DFT results

Within r2SCAN+rVV10, the etch step (*Si)2(*SiF)SiF + CF3(g) → (*Si)2SiF(CF3) + *SiF• (CF3• breaking the Si-Si dimer bond) on Si(100)(2×1) with two F atoms per dimer (one on each Si) (cell area 1.18 nm²) is found to have a new Si-C bond length in the product of 1.96 Å.